Q: What does PBEsol+D3 give for a barium dopant on a rubidium site (9-fold site) in Rb4CdP2 (space group R-3m, no. 166) (1/16 substitution)?
A: The calculated widest gap near the Fermi level is 0.471 eV and the calculated gap between filled and empty levels is 0.000 eV.

Q: What does MACE-MPA-0 (machine-learned potential) give for In2Al10P4Bi3As5 (space group P1)?
A: The energy of mixing from InAl5P2Bi4 and InAl5P2As4 in the Cm structure is 28.38 meV/atom.

Q: What does LDA give for a neutral hydrogen vacancy in B1 potassium hydride (32-atom supercell)?
A: The net spin moment of the cell is 1 μB and the largest spin moment on one atom is 0.123 μB.

Task: estimate the r²SCAN result for a cadmium dopant on a gold site (site 1 of 2) in La2Au3Ag (space group Fmmm, no. 69) (1/18 substitution).
Answer: density of states within about 0.4 eV of the Fermi level 0.711 states/eV per atom

Task: estimate the HSE06 result for a (101) slab of Ti5AlSn2 (space group I4/mcm, no. 140) (11.5 Å thick film).
Answer: calculated band gap 0.00 eV

Task: estimate the HSE06 result for Ni substituting for Pd in YPdAs2 (space group C2/m) (1 in 8) (remark: doubtful: the cells may differ in a second way, such as a distortion that only some of them made, so their differences needn't come from the stated change).
Answer: density of states within about 0.4 eV of the Fermi level 0.407 states/eV per atom

Task: estimate the r²SCAN result for a bromine dopant on a sulfur site (site 1 of 6) in Zn4S3Se (space group Cm, no. 8) (1/12 substitution).
Answer: lattice constant a 26.38 Å, lattice constant b 3.897 Å, lattice constant c 6.753 Å, mean distance from the doped site to its 4 nearest neighbours 2.672 Å and change in volume per atom 3.092 %

Task: estimate the GGA-PBEsol result for a zirconium dopant on a titanium site in Ti2Te (space group I4/mmm, no. 139) (1/18 substitution).
Answer: density of states within about 0.4 eV of the Fermi level 0.889 states/eV per atom

Task: estimate the GGA-PBEsol result for a (10-10) slab of Ti5V7 (space group P-3m1, no. 164) (8.6 Å thick film).
Answer: density of states within about 0.2 eV of the Fermi level 1.542 states/eV per atom

Q: What does vdW-DF2 give for LaNiGe2 (space group Pnma, no. 62)?
A: The density of states within about 0.4 eV of the Fermi level is 0.441 states/eV per atom.

Q: What does r2SCAN+D3(BJ) give for a neutral tellurium vacancy in Pt3TeS3Se2 (space group P3m1, no. 156) (36-atom supercell)?
A: The density of states within about 0.4 eV of the Fermi level is 0.208 states/eV per atom.

Task: estimate the r2SCAN+SOC result for NbWSi2C4 (space group P3m1, no. 156).
Answer: density of states within about 0.2 eV of the Fermi level 0.332 states/eV per atom

Q: What does HSE06 give for Hf3TiIn (space group Cmcm)?
A: The formation energy is -0.07 eV/atom.

Task: estimate the vdW-DF3-opt2 result for Nb3MoCN2 (space group Immm, no. 71).
Answer: density of states within about 0.2 eV of the Fermi level 0.398 states/eV per atom

Q: What does r²SCAN give for a (110) slab of Sr3Pd2Ge4 (space group C2/m, no. 12) (7.8 Å thick film)?
A: The density of states within about 0.2 eV of the Fermi level is 0.581 states/eV per atom.

Task: estimate the GGA-PBEsol result for antifluorite potassium polonide.
Answer: formation energy -0.87 eV/atom